cubic CaPb3Te4 in No. 221 by r2SCAN+rVV10 (remark: without LO-TO splitting) => highest optical phonon frequency at Γ 149 cm-1
MgB2O4 in I41/acd by r2SCAN, of the electrons alone, at long wavelengths => birefringence Δn 0.043, refractive index 1.431; vs experimental value: MgB2O4 (phase not stated): refractive index 1.605 (at 589 nm, least principal value)
tetragonal Sm6Bi2O7 in No. 115 by r2SCAN+rVV10 => average volume per atom 19.7 Å³/atom
AgP2 in P21/c by r2SCAN+rVV10 => ΔHf -0.03 eV atom⁻¹
orthorhombic K2NaSbSe2S2 in No. 42 by r2SCAN+rVV10 => elastic shear modulus 9 GPa, Young's modulus E 24 GPa
tetragonal BiSc2O2 in No. 139 by DFT-r2SCAN => mass per unit volume 6.42 g/cm³, energy above the lowest-energy combination of other phases 22 meV per atom, atomization energy per atom 5.98 eV atom⁻¹, DOS(EF) 0.11 per eV per atom
triclinic Cu3Ta7O19 in No. 2, (1-10)-oriented surface by r2SCAN+U => γ_surf 1.15 J m⁻²
orthorhombic LiCd2AlTe4 in No. 31 by r2SCAN, of the electrons alone, at long wavelengths => birefringence Δn 0.039, refractive index 2.524
orthorhombic KLi2As in No. 59 by DFT-r2SCAN => incompressibility 22 GPa
trigonal AcGaN2 in No. 152 by DFT-r2SCAN => computed bandgap 2.37 eV
hexagonal NbTcSi in No. 189 by DFT-r2SCAN => mass per unit volume 8.22 g/cm³, energy above the lowest-energy combination of other phases -102 meV per atom, atomization energy per atom 6.47 eV atom⁻¹, DOS(EF) 0.79 per eV per atom
monoclinic ZnBe4(CN2)5 in No. 5 by r2SCANh => mass per unit volume 2.50 g/cm³, energy above the lowest-energy combination of other phases 49 meV per atom
rhombohedral Cr2ZrVO6 in No. 146 by DFT-r2SCAN => average volume per atom 10.6 Å³/atom
Ga3Si6P3N16 in P1 by DFT-HSE06 => computed bandgap 5.83 eV
monoclinic Na3SnCl7 in No. 8 by r2SCAN+rVV10 => ΔHf -1.68 eV atom⁻¹
cubic LuScAl6 in No. 225 by DFT-r2SCAN => mass per unit volume 4.52 g/cm³, energy above the lowest-energy combination of other phases 6 meV per atom, atomization energy per atom 4.20 eV atom⁻¹, DOS(EF) 0.26 per eV per atom
rhombohedral Au3AsS3 in No. 161, temperature: 600, carriers: electrons, doping: 19 by DFT-r2SCAN => AMSET electron mobility along the second-best axis at 600 K 97 cm²/(V s), ratio of POP to total scattering rate for electrons in the pristine crystal at T = 600 K 80 %, polar optical phonon scattering rate of electrons in the pure crystal at 600 K 29.6 per ps, electron drift mobility μ computed using AMSET at a carrier density of 10¹⁹ cm⁻³ and 600 K 65 cm²/(V s), electrical conductivity at an electron concentration of 10¹⁹ cm⁻³ and 600 K (AMSET) 104 S/cm, peak n-type thermoelectric power factor S²σ at 600 K along the most favorable axis, from AMSET 52.8 μW/(cm K²)
zinc-blende aluminum arsenide in No. 216 by DFT-r2SCAN => r2SCAN full-QHA average linear CTE at 300 K 4.6 10⁻⁶/K, percentage of the positive CTE contribution offset by negative-Grüneisen modes at 300 K (r2SCAN) 20 %; vs experimental value: linear thermal expansion coefficient 5.2 10⁻⁶/K (300 K)
tetragonal Mg4HgZn3Te8 in No. 81 by r2SCAN+rVV10 => magnetization M 0.00 Bohr magnetons per atom
YSiBr5 in P21/m by DFT-r2SCAN => incompressibility 6 GPa
TaCoSb in F-43m by G0W0 from r2SCAN => G0W0 quasiparticle lifetime of electrons 2 eV above the Fermi level 2.6 fs, G0W0 electron inelastic scattering length at 2 eV 1.6 nm, G0W0 electron inelastic scattering length at 5 eV 1.2 nm, G0W0 quasiparticle lifetime of holes 2 eV below the Fermi level 11.8 fs, G0W0 hole inelastic mean free path at 2 eV 2.4 nm
LiTaN2 in I-42d, (100) surface by DFT-r2SCAN (remark: may be polar) => γ_surf 2.74 J m⁻²
tetragonal Fe11Co5 in No. 123 by DFT-r2SCAN => maximum local moment m_max 2.92 μB, magnetic polarization J 2.47 T, absolute value of the spin polarization at EF 33 %
monoclinic Li6Mg3CrGe2O12 in No. 6 by HSE06, on the structure from r2SCAN+U, of the electrons alone, at long wavelengths => birefringence Δn 0.039, refractive index 1.692
tetragonal Be2TeSe in No. 115 by DFT-r2SCAN => incompressibility 68 GPa
Li13Cr3Mn2Si10HF10 in P4mm by DFT-r2SCAN => incompressibility 94 GPa
trigonal La6Al6Sn36Sb11 in No. 164, gap: HSE06, wavelength: 365, period: 100, width: 30, height: 150 by Meep, on r2SCAN => wire grid polarizer contrast ratio at 365 nm 44.5 dB, transmission of the wire grid at 365 nm 62 %
rock-salt tin arsenide in No. 225 by r2SCAN+rVV10 => magnetization M 0.00 Bohr magnetons per atom
rhombohedral CaPbFeNbO6 in No. 146 by r2SCAN+U => elastic shear modulus 66 GPa, Young's modulus E 171 GPa
tetragonal Nb2RhB2 in No. 128, (101)-oriented surface by DFT-r2SCAN => vacuum work function 4.56 eV
orthorhombic BaNiO2 in No. 63, temperature: 300 by Boltzmann equation in r2SCAN+U => mean phonon thermal conductivity κph at 300 K calculated using r2SCAN with a Hubbard U correction 5.83 W/(m·K), lattice thermal conductivity along the least conductive direction at 300 K (BTE, r2SCAN+U) 2.67 W/(m·K), κ_lat anisotropy ratio (max/min) at 300 K from BTE calculations using r2SCAN with a Hubbard U correction 4.53, mean fractional linewidth ⟨Γ/ω⟩ at T = 300 K from the r2SCAN+U phonon Boltzmann equation 2.03 %, relative contribution of phonon coherences to the lattice thermal conductivity at 300 K (BTE, r2SCAN+U) 3.76 %
monoclinic CaPtO2 in No. 12 by DD-RSH-CAM with spin-orbit coupling => computed bandgap 4.09 eV